[MACE-MPA-0 (machine-learned potential)] YCuOS (R-3m): lowest optical-branch frequency at the BZ center (negative for an imaginary mode) = 73.67 1/cm
[GGA-PBEsol] Hf2NbRh6Zn3 (Immm), -1.5% uniaxial strain along [010]: lowest optical-branch frequency at the BZ center (negative for an imaginary mode) = 69.10 1/cm
[GFN1-xTB (tight binding)] WC-type SeZr (P6̄m2): lowest optical-branch frequency at the BZ center (negative for an imaginary mode) = 129.3 1/cm
[r²SCAN] tetragonal Cu₂Al₃ intermetallic (I4/mmm): lowest optical-branch frequency at the BZ center (negative for an imaginary mode) = 81.39 1/cm
[GGA-PBEsol] tetragonal YSc₂In₃ intermetallic (P4/mmm): lowest optical-branch frequency at the BZ center (negative for an imaginary mode) = 79.90 1/cm, phonon-limited basal-plane resistivity at 300 K = 36.92 micro-ohm cm, phonon-limited electrical resistivity ρc at 300 K = 50.54 micro-ohm cm, electron-phonon coupling strength λ = 0.216, electron MFP at 300 K = 7.299 nm
[HSE] Cu3Sn4 (C2/m): lowest optical-branch frequency at the BZ center (negative for an imaginary mode) = 62.88 1/cm
[WC] cubic NbMo₃ intermetallic (Fm3̄m): lowest optical-branch frequency at the BZ center (negative for an imaginary mode) = 216.0 1/cm
[GGA-PBEsol] trigonal Pb₃Se₂Te (P3̄m1): lowest optical-branch frequency at the BZ center (negative for an imaginary mode) = 44.71 1/cm, lattice thermal conductivity at 300 K, averaged over x, y and z = 1.383 W/mK, κL perpendicular to c at 300 K = 1.333 W/mK, κL,c(300 K) = 1.482 W/mK, average κL at 300 K (isotopically pure) = 1.387 W/mK
[GGA-PBEsol] orthorhombic IrSi₂ (iridium silicide) (Pnnm): lowest optical-branch frequency at the BZ center (negative for an imaginary mode) = 51.66 1/cm
[SevenNet-l3i5 (machine-learned potential)] tetragonal FLiRb₂Te (P4/mmm): lowest optical-branch frequency at the BZ center (negative for an imaginary mode) = -319.2 1/cm
[PET-OMAD-S (machine-learned potential)] tetragonal La₂ScSnN (lanthanum scandium tin nitride) (P4/mmm): lowest optical-branch frequency at the BZ center (negative for an imaginary mode) = 32.01 1/cm
[GGA-PBEsol] tetragonal Ti₂ZrRh intermetallic (P4/mmm): lowest optical-branch frequency at the BZ center (negative for an imaginary mode) = 130.3 1/cm
[GGA-PBEsol] tetragonal Zr₇Au intermetallic (P4/mmm): lowest optical-branch frequency at the BZ center (negative for an imaginary mode) = 43.60 1/cm
[HSE] WMo3 (Immm): lowest optical-branch frequency at the BZ center (negative for an imaginary mode) = 137.3 1/cm
[GGA-PBEsol] Ga3B4P7 (I-4m2), at 1.5 GPa: lowest optical-branch frequency at the BZ center (negative for an imaginary mode) = 80.37 1/cm
[GGA-PBEsol] Mg2V2O7 (C2/m), -1.5% biaxial strain in the (100) plane: lowest optical-branch frequency at the BZ center (negative for an imaginary mode) = 45.58 1/cm, direction-averaged optical dielectric constant = 4.391, long-wavelength index of refraction (isotropic average) = 2.095
[PET-OMat-S (machine-learned potential)] Sc3Co2Ga (P4/mmm), -1.2% uniaxial strain along [001]: lowest optical-branch frequency at the BZ center (negative for an imaginary mode) = 96.76 1/cm
[GGA-PBEsol] AgAl7 (P-1): lowest optical-branch frequency at the BZ center (negative for an imaginary mode) = 85.22 1/cm, electron-phonon coupling strength λ = 0.485, electron MFP at 300 K = 12.08 nm
[r²SCAN] cubic AlB₃N₄ (P4̄3m), -1.5% strain applied along the [111] axis: lowest optical-branch frequency at the BZ center (negative for an imaginary mode) = 471.4 1/cm, lattice thermal conductivity at 300 K, averaged over x, y and z = 142.5 W/mK, κL perpendicular to c at 300 K = 137.1 W/mK, κL,c(300 K) = 153.3 W/mK, average κL at 300 K (isotopically pure) = 150.9 W/mK
[GGA-PBEsol] tetragonal FeCd₂Ag intermetallic (P4/mmm), +3% (001) biaxial strain, out-of-plane dimension fixed: lowest optical-branch frequency at the BZ center (negative for an imaginary mode) = 72.26 1/cm
[GGA-PBEsol] orthorhombic RbKPdBr₄ (rubidium potassium palladium bromide) (Pmmm), pressure: 1.5 GPa: lowest optical-branch frequency at the BZ center (negative for an imaginary mode) = 63.11 1/cm
[r²SCAN] cubic Hf₂RuCu intermetallic (Fm3̄m): lowest optical-branch frequency at the BZ center (negative for an imaginary mode) = 118.8 1/cm
[r²SCAN] FeCo2Ga (Fm-3m), +1.5% uniaxial strain along [111], other dimensions held: lowest optical-branch frequency at the BZ center (negative for an imaginary mode) = 212.4 1/cm
[GGA-PBEsol] tetragonal BaNiRhP₂ (barium nickel rhodium phosphide) (I4̄m2): lowest optical-branch frequency at the BZ center (negative for an imaginary mode) = 89.15 1/cm
[r²SCAN] orthorhombic ZrNi₅ intermetallic (Cmmm), lattice fixed to that of TiNi₅: lowest optical-branch frequency at the BZ center (negative for an imaginary mode) = 163.8 1/cm
[r²SCAN] NbCrN (P4/nmm), +3% shear strain between [100] and [001]: lowest optical-branch frequency at the BZ center (negative for an imaginary mode) = 141.8 1/cm
[r²SCAN] tetragonal CuGaCl₄ (copper gallium chloride) (I4̄), (001) biaxial strain, ε = +2%: lowest optical-branch frequency at the BZ center (negative for an imaginary mode) = 55.33 1/cm, direction-averaged optical dielectric constant = 3.079, long-wavelength index of refraction (isotropic average) = 1.755, linear birefringence (e-ray index minus o-ray index) = 0.057
[GGA-PBEsol] Sn2PbSi (I-42d), +2% uniaxial strain along [110]: lowest optical-branch frequency at the BZ center (negative for an imaginary mode) = 29.13 1/cm
[HSE] trigonal SrMgCu₂Zn₂ intermetallic (P3̄m1), lattice fixed to that of SrMgAu₂Zn₂: lowest optical-branch frequency at the BZ center (negative for an imaginary mode) = 69.28 1/cm
[r²SCAN] tetragonal zinc titanium nitride (I4̄2d), applied [001]–[100] shear of +3.38%: lowest optical-branch frequency at the BZ center (negative for an imaginary mode) = 157.3 1/cm, direction-averaged optical dielectric constant = 7.416, long-wavelength index of refraction (isotropic average) = 2.723
[r²SCAN] FeRh2In (P4/mmm), at 3 GPa: lowest optical-branch frequency at the BZ center (negative for an imaginary mode) = 138.2 1/cm
[HSE] SrLaPd2Sb2 (P-3m1): lowest optical-branch frequency at the BZ center (negative for an imaginary mode) = 52.50 1/cm